| Compound | Symmetry | Functional | Remark | Cell volume per atom [A^3/atom] |
|---|---|---|---|---|
| Ta2NbSe3 | R32 | r2SCAN meta-GGA | - | 17.7 |
| Mg3MnSn2Br18 | P-1 | DFT (PBEsol) | doubtful: it relaxed to a cell whose proportions differ from the given one's by over 8% | 27.1 |
| Hf5N4 | R-3m | PET-OMAD-S (machine-learned potential) | - | 12.6 |
| Si2SeS | P1 | rev-vdW-DF2 | - | 23.2 |